Simulation summary

PdCd (Pm-3m); HSE06; mean density of states in a window of roughly ±0.2 eV centred on EF 0.347 states/eV per atom
Tl₂Te (P-3m1, No. 164); rMS-RPBEl; calculated band gap 0.17 eV
Sn₂Sr (C2/m, No. 12); PBEsol; avg. NN distance at the Sn site (2 neighbors) 2.904 Å
Co₆Hf₂B (Fm-3m, No. 225); WC; mean density of states in a window of roughly ±0.2 eV centred on EF 0.770 states/eV per atom; spin polarisation in the vicinity of the Fermi level -3.61 %; largest on-site spin moment 0.451 μB; E_MCA (positive: easy axis, negative: easy plane) 0.000 meV atom⁻¹; K_MCA (> 0 for an easy axis) 0.000 MJ/m³; orbital moment of the most magnetic element 0.020 μB
NiPt₆Ru (P4/mmm, No. 123); SOGGA; mean density of states in a window of roughly ±0.2 eV centred on EF 1.546 states/eV per atom; spin polarisation in the vicinity of the Fermi level -8.52 %; largest on-site spin moment 0.438 μB
NiRuTi₂P₂ (I-42d, No. 122); PBEsol; ΔHf -0.87 eV/atom
Ru₃IrGe₄ (R3, No. 146); PET-OMat-S (machine-learned potential); Hill shear modulus 53.69 GPa; modulus of elasticity (Hill average) 144.8 GPa; second-order elastic constant C11 250.4 GPa; second-order elastic constant C12 120.0 GPa; second-order elastic constant C13 103.3 GPa; second-order elastic constant C33 282.2 GPa
PbHgMg₄Se₄Te₂ (Cm, No. 8), -1.5% (010) biaxial strain; HSE06; average volume per atom 30.3 Å^3/atom